Computed values

Q: What does RPBE//rev-vdW-DF2 give for CNH2* dissociation to CNH* + H* at the (111) surface of molybdenum (remark: not checked against measurements)?
A: The reaction energy (each species adsorbed separately) is -0.31 eV.

Q: What does RPBE//r2SCAN+rVV10 give for the reaction O-SiH2(NEt2)* → O-SiH3* + EtN=CHMe (β-hydride elimination; following O-H* + SiH2(NEt2)2 → O-SiH2(NEt2)* + HNEt2; the grafted Si is bonded to one O of the surface) on amorphous SiO2 with 4.1 OH per nm² (1.45 nm² cell) (remark: not checked against measurements; one patch of a glass that a learned potential made)?
A: The reaction energy (to the separated products) is 1.04 eV, the reaction energy (to the adsorbed products, before desorption) is 0.88 eV and the desorption energy of the gaseous product is 0.16 eV.

Task: estimate the r2SCAN+rVV10//rev-vdW-DF2 result for chlorine loss from adsorbed SiClF (SiClF* → SiF* + Cl*) on the Ni/Si-terminated NiSi(010) slab with bulk axes b < a < c (remark: not checked against measurements).
Answer: reaction energy (each species adsorbed separately) -0.27 eV

Task: estimate the r2SCAN+rVV10 result for the reaction O-H* + Mo(PhEt)2 → O-Mo(PhEt)(PhEt·H)* (Mo(PhEt)2 = bis(ethylbenzene)molybdenum) at a full inhibitor layer of acetylacetone (enol) (bound by Hacac + OH* → C5H7O2* + H2O; 3.6 per nm²) on amorphous Al2O3 with 7.2 OH per nm² (1.11 nm² cell) (remark: not checked against measurements; one patch of a glass that a learned potential made; the slab has a lower form).
Answer: reaction energy (from the separated reactants to the adsorbed products) 2.44 eV

Task: estimate the optB88-vdW//rev-vdW-DF2 result for CHCHCHCHC* dissociation to CHCCHCHC* + H* at the (110) surface of tungsten (remark: not checked against measurements).
Answer: reaction energy (each species adsorbed separately) -0.77 eV

Task: estimate the r2SCAN+rVV10//rev-vdW-DF2 result for the reaction CH3C(CH2)O* + O* → CH3C(CH)O* + OH* on Ru(0001) (remark: not checked against measurements).
Answer: reaction energy (each species adsorbed separately) 0.46 eV

Q: What does optB88-vdW//rev-vdW-DF2 give for the CHCHCHCHCH + O → CHCHCHCCH + OH reaction with all species adsorbed on Cu(111) (remark: not checked against measurements)?
A: The reaction energy (each species adsorbed separately) is -0.13 eV.

Q: What does RPBE//rev-vdW-DF2 give for *Ti(CH3)Cl2 + *AlH3Cl → *TiH(CH3)Cl2 + *AlH2Cl on Al-terminated Al3Ti(110) (remark: this method puts whole depositions too far uphill)?
A: The reaction energy (each species adsorbed separately) is -0.53 eV.

Q: What does optB88-vdW//rev-vdW-DF2 give for the dissociation of adsorbed CH2OH into adsorbed CH2 and OH on the Si-terminated C54 TiSi2(111) surface (remark: not checked against measurements)?
A: The reaction energy (each species adsorbed separately) is -1.09 eV.

Q: What does RPBE//rev-vdW-DF2 give for the reaction N2H4* → 2 NH2* on Ir(111) precovered with 1.2 (MeCp) per nm² (lateral cell area: 1.61 nm²) (remark: not checked against measurements)?
A: The reaction energy (each species adsorbed separately) is -0.86 eV.

Task: estimate the rev-vdW-DF2 result for C2H4(ads) → 2 CH2(ads) on Rh(111) (remark: not checked against measurements).
Answer: reaction energy (each species adsorbed separately) 0.23 eV